Calculated properties

## FeCoPtAu₅ (No. 25)
PET-OMat-S (machine-learned potential) results
mean atomic volume: 16.2 A^3/atom

## NaAg₃ZrSe₂S₂ (No. 35)
PET-MAD-S 1.6+D3(BJ) (machine-learned potential) results
mean atomic volume: 25.9 A^3/atom

## Ni2Co7 (Immm)
PET-OMat-S (machine-learned potential) results
mean atomic volume: 10.8 A^3/atom

## CaPtGa₆ (No. 123), under biaxial strain of +1% in the (001) plane
PET-OMAD-S (machine-learned potential) results
mean atomic volume: 18.7 A^3/atom

## CaYCu₂Sn₂ (No. 164)
r2SCAN results
mean atomic volume: 22.5 A^3/atom

## ZrNi8 (I4/mmm), spins ferromagnetic
PBEsol results
mean atomic volume: 11.4 A^3/atom

## La₂PdZnSb₂O₂ (No. 115)
TM results
mean atomic volume: 20.5 A^3/atom

## Zn₆SSe₂Te₃ (No. 25)
PBEsol results
mean atomic volume: 24.5 A^3/atom